| crystal | symmetry | system | functional | remark | result | experimental value |
|---|---|---|---|---|---|---|
| monoclinic hafnium ruthenium germanide HfRuGe | Cc | Bi<sub>Ge</sub> defect (next to 3 Hf and 6 Ru), sublattice concentration 1/12 | r²SCAN | - | a-axis lattice constant 10.14 Å; cell length b 11.63 Å; lattice parameter c 6.760 Å; average distance from the dopant site to its 9 nearest neighbors 2.798 Å; volumetric strain based on volume per atom 2.090 % | - |
| orthorhombic PtNi<sub>5</sub>Al<sub>6</sub> intermetallic | Cmmm | - | r²SCAN | - | a-axis lattice constant 4.098 Å; cell length b 12.31 Å; lattice parameter c 5.814 Å; mass per unit volume 7.366 g/cm3; average distance from each atom to its closest neighbor 2.476 Å; shortest interatomic distance d<sub>min</sub> 2.455 Å | - |
| Cu2GeSSe2 | Cm | N substituting for S, 1 in 6 | r²SCAN | - | a-axis lattice constant 6.592 Å; cell length b 11.49 Å; lattice parameter c 6.275 Å; average distance from the dopant site to its 4 nearest neighbors 1.948 Å; volumetric strain based on volume per atom -2.972 % | - |
| tetragonal Ti<sub>5</sub>Co<sub>4</sub>Al intermetallic | P4/mmm | - | GGA-PBEsol | - | a-axis lattice constant 2.868 Å; lattice parameter c 16.24 Å; mass per unit volume 6.245 g/cm3; average distance from each atom to its closest neighbor 2.560 Å; shortest interatomic distance d<sub>min</sub> 2.488 Å | - |
| SrP2 | P21/c | Sn substituting for P (site 1 of 3), 1 in 24 | r²SCAN | - | a-axis lattice constant 6.203 Å; cell length b 11.99 Å; lattice parameter c 7.546 Å; average distance from the dopant site to its 2 nearest neighbors 2.525 Å; volumetric strain based on volume per atom 1.977 % | - |
| hexagonal Ti<sub>4</sub>C<sub>2</sub>SSe | P-6m2 | Cl<sub>S</sub> defect, sublattice concentration 1/4 | r²SCAN | - | a-axis lattice constant 3.240 Å; lattice parameter c 11.45 Å; average distance from the dopant site to its 6 nearest neighbors 2.587 Å; volumetric strain based on volume per atom 0.641 % | - |
| 1T-TiS<sub>2</sub> | P-3m1 | - | r2SCAN+D3(BJ) | - | a-axis lattice constant 3.403 Å; lattice parameter c 5.685 Å; mass per unit volume 3.261 g/cm3; average distance from each atom to its closest neighbor 2.416 Å; average nearest-neighbor distance around Ti (CN = 6) 2.416 Å | a = 3.407, c = 5.695 Å (C6 (CdI2 type), 298 K, near-stoichiometric, slightly Ti-rich), density 3.22 g/cm³ (approximate) |
| stannite Cu2CdSiTe4 | I-42m | Ru substituting for Cd, 1 in 4 | r²SCAN | - | a-axis lattice constant 6.120 Å; lattice parameter c 11.73 Å; average distance from the dopant site to its 4 nearest neighbors 2.576 Å; volumetric strain based on volume per atom -1.912 % | - |
| Fe3Co3Ni2 | R-3m | Pt substituting for Ni, 12.5% Pt | r²SCAN | - | a-axis lattice constant 2.533 Å; lattice parameter c 49.06 Å; average distance from the dopant site to its 12 nearest neighbors 2.551 Å; volumetric strain based on volume per atom 1.750 % | - |
| PdAuSn4 | P4/mmm | - | r²SCAN | - | a-axis lattice constant 4.648 Å; lattice parameter c 6.647 Å | - |
| AlSb | F-43m | Ge substituting for Al, 1 in 27 | r²SCAN | - | a-axis lattice constant 6.184 Å; average distance from the dopant site to its 4 nearest neighbors 2.731 Å; volumetric strain based on volume per atom 0.298 % | - |
| Ca3Ga4Si2 | - | (110) film, about 8 Å thick (on the ordered crystal's own axes) | GGA-PBEsol | - | a-axis lattice constant 5.985 Å; cell length b 8.355 Å; average distance from each atom to its closest neighbor 2.621 Å; thickness t measured between outermost atomic centres 6.851 Å | - |
| cubic YCu<sub>4</sub>In intermetallic | F-43m | Ge<sub>In</sub> defect, sublattice concentration 1/8 | r²SCAN | - | a-axis lattice constant 7.168 Å; average distance from the dopant site to its 16 nearest neighbors 3.002 Å; volumetric strain based on volume per atom -0.503 % | - |
| orthorhombic WMo<sub>3</sub>Cu<sub>2</sub>Al<sub>10</sub> intermetallic | Cmmm | Ta<sub>Mo</sub> defect (next to 12 Al), sublattice concentration 1/6 | r²SCAN | - | a-axis lattice constant 7.525 Å; cell length b 16.51 Å; lattice parameter c 3.760 Å; average distance from the dopant site to its 12 nearest neighbors 2.801 Å; volumetric strain based on volume per atom 0.739 % | - |
| tetragonal uranium iridium germanide UIr<sub>2</sub>Ge<sub>2</sub> | I4/mmm | Pd<sub>Ir</sub> defect, sublattice concentration 1/10 | GGA-PBEsol | not the ground state | a-axis lattice constant 4.056 Å; lattice parameter c 10.38 Å; average distance from the dopant site to its 4 nearest neighbors 2.459 Å; volumetric strain based on volume per atom 0.117 % | - |
| orthorhombic Mg<sub>2</sub>InPN<sub>4</sub> | Pmn2<sub>1</sub> | Ge<sub>In</sub> defect, sublattice concentration 1/8 | r²SCAN | - | a-axis lattice constant 6.435 Å; cell length b 5.658 Å; lattice parameter c 5.202 Å; average distance from the dopant site to its 4 nearest neighbors 1.892 Å; volumetric strain based on volume per atom -0.604 % | - |